When RbScO2 (P6_3/mmc, hexagonal) is calculated with r2SCAN+rVV10, the ΔE_f is -3.01 eV atom⁻¹.

When Bi2Br3F3 (C2/m) is calculated with GGA-PBE, the ΔE_f is -1.54 eV atom⁻¹.

When Mg2ZnN2 (P-3m1, trigonal) is calculated with r2SCANh, the ΔE_f is -0.41 eV atom⁻¹.

We ran rev-vdW-DF2 on GeCl2 (Pnma) and found that its ΔE_f is -0.95 eV atom⁻¹.

When Tb2TeO6 (P312, trigonal) is calculated with r²SCAN, the ΔE_f is -2.67 eV atom⁻¹.

When LiRuSn4 (I4/mcm) is calculated with rev-vdW-DF2, the ΔE_f is -0.26 eV atom⁻¹.

When CoFeO3 (Pna2_1, orthorhombic) is calculated with r²SCAN, the ΔE_f is -1.44 eV atom⁻¹.

We ran r2SCAN+rVV10 on MoSeCl3 (C2/m, monoclinic) and found that its ΔE_f is -0.98 eV atom⁻¹.